compound; space group; case; theory; remark; result
monoclinic NbCo5; C2/c; Ru_Co (next to 10 Co and 2 Nb), 1 in 30; DFT (PBEsol); -; "density of states within about 0.4 eV of the Fermi energy 1.255 states/eV per atom; degree of spin polarisation around EF -31.36 %; total magnetization of the cell 29.19 Bohr magnetons; maximum local spin moment 1.171 Bohr magnetons"
tetragonal HfZr4Zn5; P4/mmm; -; MACE-MPA-0 (machine-learned potential); -; enthalpy of formation -0.27 eV per atom
monoclinic Zr3TaSe7Te; Cm; -; HSE06+D3(BJ); -; density of states within about 0.4 eV of the Fermi energy 0.232 states/eV per atom
hexagonal MnAl5; P6_322; (10-10) surface, 12.4 Å film; OFR2; doubtful; density of states within about 0.2 eV of the Fermi energy 0.547 states/eV per atom
monoclinic EuMoO4 (europium(II) molybdate); C2/c; S_O, 1 in 16; DFT (PBEsol); -; "unit-cell edge length a 7.513 angstrom; unit-cell edge length b 11.73 angstrom; lattice parameter c 5.357 angstrom; average distance from the dopant site to its nearest neighbor 2.230 angstrom; change in cell volume per atom 4.437 %"
tetragonal Ir2CuZn5; I4/mmm; neutral Ir_Cu, 32-atom cell; r2SCAN meta-GGA; -; density of states within about 0.4 eV of the Fermi energy 0.315 states/eV per atom
Sr5PtAg2; P-1; Co substituting for Pt, 1 in 4; r2SCAN meta-GGA; -; "unit-cell edge length a 7.550 angstrom; unit-cell edge length b 8.408 angstrom; lattice parameter c 9.901 angstrom; avg. dopant–NN distance (6 neighbors) 2.957 angstrom; change in cell volume per atom -0.798 %"
orthorhombic BeZn4Se3Te2; Imm2; Ga_Zn (site 2 of 4), 1 in 12; r2SCAN meta-GGA; -; substitutional energy 1.54 eV